| compound | symmetry | system | method | remark | result |
|---|---|---|---|---|---|
| rock-salt CrN | Fm3̄m | tantalum dopant on a chromium site, 1 in 16 | DFT (LDA) | not the ground state; doubtful | total spin moment per cell 22.39 μB |
| KTaO3 | Pm-3m | Li substituting for Ta, 1 in 8 | PBEsol+SOC | - | total spin moment per cell 3.994 μB; largest atomic spin magnetic moment 0.371 μB; largest orbital moment magnitude on any atom 0.009 μB |
| K₂MoO₂S₂ | C2/c | antimony dopant on a sulfur site, 1 in 8 | r²SCAN+rVV10 | doubtful: the moment doesn't fit the electron count, so bands are partly filled on this k-mesh | total spin moment per cell 0.500 μB; largest atomic spin magnetic moment 0.135 μB |
| Cu₂Ti₃O₈ (copper titanium oxide) | C2/m | neutral vacancy on the titanium sublattice (site 1 of 2), 26-atom cell | GAM | not the ground state | total spin moment per cell 0.085 μB; largest atomic spin magnetic moment 0.018 μB |
| Mg3Cd3Se4Te2 | P3m1 | Bi substituting for Se (site 1 of 4), 1 in 16 | DFT (LDA) | doubtful | total spin moment per cell 0.483 μB; largest atomic spin magnetic moment 0.090 μB |
| LiAg₂BiCl₆ (lithium silver bismuth chloride) | R3 | neutral vacancy on the silver sublattice (site 2 of 2), 30-atom cell | r²SCAN+D3(BJ) | - | total spin moment per cell 1 μB; largest atomic spin magnetic moment 0.148 μB |
| Y₃TaO₇ (yttrium tantalum oxide) | Cmcm | hafnium dopant on a tantalum site, 1 in 4 | hybrid DFT (HSE06) | doubtful | total spin moment per cell 1 μB |
| SiN₂ | Pa3̄ | rhodium dopant on a silicon site, 1 in 16 | PBEsol+SOC | - | total spin moment per cell 0.988 μB; largest atomic spin magnetic moment 0.422 μB; largest orbital moment magnitude on any atom 0.003 μB |